Simulation summary

crystal  case  theory  remark  result
O* on Ir(111) with 5.8 pre-adsorbed CO* per nm²  supercell area of 1.03 nm²  rev-vdW-DF2  this method missed its lab check on clean surfaces  ΔE_f [H2O(g)/H2(g) reference] 0.49 eV; coverage-induced change in adsorption energy from the clean surface (positive if weaker) 0.05 eV
cyclo[C(CH2CH3)(O)CHCHCHCH] adsorbed on Mo(110)  -  optB88-vdW//rev-vdW-DF2  the same calculation in rev-vdW-DF2 missed its lab check  formation energy relative to CH4(g), H2O(g) and H2(g) 4.27 eV